First-principles data

r²SCAN run on NbPd3 contact to AlSb(110) finished: interface energy = -0.34 J/m²
r²SCAN run on YNi5 contact to 3C-SiC(100) finished: interface energy = 1.63 J/m²
r²SCAN run on Ta2Ni contact to diamond(111) finished: interface energy = 2.28 J/m²
r²SCAN run on Tb on CdZnTe2(110) finished: interface energy = -1.74 J/m²
r²SCAN run on TiNi contact to Si(110) finished: interface energy = -0.29 J/m²
r²SCAN run on WB contact to c-BN(001) finished: interface energy = 4.69 J/m²
r²SCAN run on Hf5Ge3 contact to Ga2AsSb(001) finished: interface energy = 0.36 J/m²
r²SCAN run on PtGe contact to GaN(0001) finished: interface energy = 1.37 J/m²
r²SCAN run on Ni2Ga3 contact to AlGaN2(10-10) finished: interface energy = 1.89 J/m²
r²SCAN run on Pt2Si contact to Si(110), with Al segregated at the interface finished: interface energy = 0.36 J/m²
r²SCAN run on CaAl2 contact to diamond(100) finished: interface energy = 3.91 J/m²
r²SCAN run on TaIr3 contact to GaSb(100) finished: interface energy = 1.25 J/m²